Calculated properties

monoclinic Al$_3$In$_2$P$_3$Sb$_2$ (Cm, No. 8) / PBE+D3 (remark: doubtful: it includes the strain energy of another functional's geometry) / enthalpy of formation -0.29 eV per atom